Formula  Symmetry  System  Functional  Remark  Result
12R-Cs2NaCrF6  -  -  r2SCAN+U  -  crystal elongation from the Wulff construction 1.47; flatness of the equilibrium crystal shape 1; Wulff area fraction of the main facet family 84 %; weighted surface energy of the Wulff shape 0.33 J m-2; energy of formation of a 5 nm nanocrystal -3.087 eV per atom
CsSmO2  P63/mmc  -  r²SCAN  -  shear modulus μ 40 GPa; E-modulus 102 GPa
Nb3Ni3Ga2  Cmcm  (041) surface, nonmagnetic calculation  r²SCAN  perhaps lowered by a distortion  specific surface energy 2.19 J m-2
La3Ni4Ga7  C2/m  (51-2) surface, no spin  r2SCAN+rVV10  -  specific surface energy 1.24 J m-2
ThCu6Si2  P4/mmm  -  r²SCAN  -  bulk modulus 144 GPa
BaSr4O5  C2/m  -  r²SCAN  -  bulk modulus 88 GPa
LaSbO4 (lanthanum orthoantimonate)  P21/c  (210) surface  r2SCAN+rVV10  -  specific surface energy 1.38 J m-2
Y2Ge  P-62m  (11-21) surface  PBEsol  -  specific surface energy 1.12 J m-2
Zr3Ru4In  R-3m  (11-20) surface  PET-MAD, on structures that it relaxed and DFT didn't  on (11−20), O next to Zr, H to Ru  dissociation barrier of adsorbed H2O (MLIP, on MLIP-relaxed structures) 0.32 eV; E_TS for H2O dissociation (relaxed and evaluated with an ML potential) -0.68 eV
BaCu2SiS4  P3121  -  HSE06  -  average volume per atom 21.2 Å³/atom
HfCu4Au  F-43m  -  r²SCAN  -  surface energy γ of the lowest-energy face in its most stable termination 1.74 J m-2; work function of the most stable termination of the lowest-energy surface 4.21 eV
CdBeS2  Pna21  -  HSE06+D3  -  calculated direct gap E_g^dir 3.74 eV; calculated band gap including spin-orbit coupling 3.72 eV; density 4.20 g/cc; formation energy with respect to competing phases 26 meV atom⁻¹
PbSnTe2  R-3m  start: r²SCAN  G₀W₀@r2SCAN  -  smallest direct quasiparticle gap from G0W0 on top of r2SCAN 0.69 eV; r2SCAN-based G0W0 direct–fundamental gap difference 0.00 eV
AgAsO2  Pbca  -  HSE06  -  average volume per atom 19.0 Å³/atom
La3CoGe3  C2/m  -  PBEsol  -  shear modulus μ 31 GPa; E-modulus 80 GPa
K16Na16PbO3(TeO3)15  P3  nonmagnetic calculation  r²SCAN  -  density 3.77 g/cc; cohesive energy per atom 3.69 eV per atom
MgFeIr  P4/nmm  -  r²SCAN  the magnetic order is undecided  magnetization M 1.16 μ_B/atom
Ca12Fe4Al4Zr7GeSi4O48  P1  -  r2SCAN+U  -  E_form -3.27 eV per atom
K3(SH)S  P21/c  -  r2SCAN+rVV10  -  position of the hole polaron level relative to the valence band edge 0.88 eV; hole self-trapping energy 0.387 eV
CaPdIn4  Cmcm  -  r²SCAN  -  shear modulus μ 28 GPa; E-modulus 72 GPa
Gd3AlTa12O36  Cm  (010) surface  r²SCAN  -  specific surface energy 0.90 J m-2
GaAl3Sb4  P-43m  -  r²SCAN  -  E_form -0.26 eV per atom
MgZnSnO4  Imma  -  HSE06  or more  minimum same-k energy spacing from the lowest conduction band to the next near the conduction band minimum in HSE06 3 eV
Pt2Te3  R-3m  (0001) surface  the study of adsorption in BEEF-vdW (on RPBE's structures)  -  standard deviation of the hydrogen adsorption energy over the BEEF-vdW ensemble 0.11 eV; standard deviation of the sulfur adsorption energy over the BEEF-vdW ensemble 0.07 eV; Bayesian error estimate (BEEF-vdW) for the difference in hydrogen and sulfur adsorption energies 0.10 eV